Computed values

DFT (PBEsol) run on L12 Fe₃Pt, Sb atom occupying a Pt lattice site (Sb_Pt), 1/8 substitution finished: a-axis lattice constant = 3.676 Å, average distance from the dopant site to its 12 nearest neighbors = 2.630 Å, volumetric strain based on volume per atom = 0.204 %
r²SCAN-L run on La₅GeSe₄ (I4/m, tetragonal), neutral interstitial H (Hᵢ), 30-site supercell, all Δμ = 0 relative to the elemental phases (remark: doubtful: it includes the strain energy of another functional's geometry) finished: E_form = -0.07 eV
HISS run on NiGa₅ (I4/mcm, tetragonal), Cu atom occupying a Ni lattice site (Cu_Ni), 1/4 substitution (remark: doubtful) finished: density of states within about 0.4 eV of the Fermi energy = 0.177 states/eV per atom
EAM (force field) run on WPd4 (I4/m) finished: volume per atom = 15.5 Å³ per atom